r2SCAN+U predicts that Ba4La2Cu2O9 in P-4n2 has an energy above the convex hull of 0.0 meV atom⁻¹ and a mass density of 6.44 g/cm^3.
r2SCAN shifted to the HSE06 gap gives Na2SnO3 in C2/m a refractive index at 589 nm normal to the ab plane of 1.76, a refractive index along the b axis at 589 nm of 1.81 and a real part of the refractive index for E ∥ a at 589 nm of 1.81.
r2SCAN+rVV10 gives Y2NICl2 in C2/m a cell volume per atom of 27.3 Å3/atom.
r2SCAN predicts that Sr2Pd3PtSb4 in P-4m2 has a spectral width of the indefinite-permittivity range of 0.00 eV and a mean interband ε″ (800–2500 nm) of 37.
r2SCAN predicts that SrTaAsO6 in P312 has an electron eff. mass (ab plane) of 0.51 m0 and a me* along c of 1.8 m0.
r2SCAN+U+rVV10 gives K2WBr4Cl2 in C2/m a hole effective mass at 11 degrees from the direction perpendicular to the bc plane of 1.6 m0, a hole effective mass at 11 degrees from the crystallographic c direction of 3.9 m0 and a hole effective mass along [010] of 3.9 m0.
r2SCAN+U+rVV10 predicts that Cs3RbCr2Br9 in P-3m1 has a minimum Cr–Br interatomic distance of 2.52 Å, a minimum Rb–Br interatomic distance of 3.20 Å and a minimum Cs–Br interatomic distance of 3.76 Å.
r2SCAN gives La2SnO2 in I4/mmm a dip position in the reflection spectrum of 580 nm and a reflectance at the local minimum of the reflection spectrum of 10 %.
r2SCAN gives YPt2Ge in Cmcm a Bader partial charge averaged over Y sites of 1.81 e, a Bader partial charge averaged over Pt sites of -1.02 e and a Bader partial charge averaged over Ge sites of 0.23 e.
r2SCAN gives Hf3Al3C5 in P63/mmc a plasma frequency ωp of 3.63 eV, a r.m.s. Fermi speed of 8.84 ×10⁵ m/s, a ρ0 × λ of 33.1 ×10⁻¹⁶ Ω m², an ωp,min of 0.48 eV, a largest principal plasma frequency of 4.43 eV and a product of resistivity and electron mean free path along the most favourable axis of 22.2 ×10⁻¹⁶ Ω m².
r2SCAN+rVV10 gives indium bismuthide in P63/m an imaginary part of the dielectric constant due to interband transitions at 3 eV of 10 and an imaginary part of the dielectric constant due to interband transitions at 5 eV of 3.4.
r2SCAN gives TiV4Mo in F-43m an orbital-resolved DOS at EF for Ti 3d (eV⁻¹ per Ti atom) of 1.93, an orbital-resolved DOS at EF for V 3d (eV⁻¹ per V atom) of 1.55 and an orbital-resolved DOS at EF for Mo 4d (eV⁻¹ per Mo atom) of 1.07.
r2SCAN gives K2Pa(PO4)2 in P-3 a minimum P–O interatomic distance of 1.51 Å, a minimum Pa–O interatomic distance of 2.28 Å and a minimum K–O interatomic distance of 2.61 Å.
r2SCAN gives Mg2TcO4 in Imm2 a computed direct band gap of 1.89 eV.
r2SCAN gives Hf4InSnC2 in P-6m2 an unscreened free-electron (Drude) plasma energy of 4.21 eV, a lowest principal unscreened plasma frequency of 2.82 eV, a lowest plasmon energy of 15.65 eV, a solar absorptance of an opaque sample of 46 %, a T_vis of a 10 nm film of 29 % and a spectral width of the indefinite-permittivity range of 0.00 eV.
r2SCAN predicts that Ba(BrO3)2·H2O in C2/c has a H quadrupolar coupling constant CQ (absolute value) of 0.267 MHz, a highest-frequency H NQR line of 0.208 MHz, a main component Vzz of the EFG tensor at Br of -45.9 ×10²¹ V/m², a η of the EFG at Br of 0.03, a Br quadrupolar coupling constant CQ (absolute value) of 343 MHz and a highest-frequency Br NQR line of 171 MHz.
r2SCAN gives Hf2Zr2C3 in C2/m an incompressibility of 184 GPa.
r2SCAN predicts that Fe2CoZn in P4/mmm has a 400–700 nm absorption cross section per volume of a sphere in water in the small-particle limit of 16 μm²/μm³ and a 700–1350 nm absorption cross section per volume of a sphere in water in the small-particle limit of 3.5 μm²/μm³.
r2SCAN predicts that SrSc2Ga4 in Immm has an occupation n_3d per Sc atom of 1.6, a mean energy of the filled scandium 3d states measured from the Fermi level of -1.25 eV, an occupation n_4s per Ga atom of 1.2, a mean energy of the filled gallium 4s states measured from the Fermi level of -6.33 eV, an occupation n_4p per Ga atom of 2.6 and a mean energy of the filled gallium 4p states measured from the Fermi level of -2.02 eV.
r2SCAN gives CaMgCu2 in Pnma an unscreened free-electron (Drude) plasma energy of 4.29 eV, a lowest principal unscreened plasma frequency of 2.84 eV, a lowest plasmon energy of 11.20 eV, a plasmonic figure of merit −ε′/ε″ at 633 nm of 1.8, a solar absorptance of an opaque sample of 22 % and a T_vis of a 10 nm film of 40 %.
HSE06 gives La2PdSi2 in C2/m a computed band gap Eg of 0.00 eV.
r2SCAN+rVV10 gives Bi2SnS4 in C2/m a cell volume per atom of 27.2 Å3/atom.
r2SCAN gives LiEuP3O9 in P-1 a conduction-band density-of-states effective mass of 0.33 m0, an effective density of states for electrons at T = 300 K of 4.8e+18 per cm³, an energy offset of the next same-spin conduction band of 1.43 eV, an energy distance to the bottom of the conduction band of opposite spin of 0.14 eV, a m*_DOS,h of 48 m0 and a Nv at 300 K of 8.5e+21 per cm³.
r2SCAN+rVV10 gives C40H28CuN2O6 in P-1 an energy separation to the next valence band of the same spin of 0.04 eV and an absolute energy difference between the majority- and minority-spin VBMs of 0.14 eV.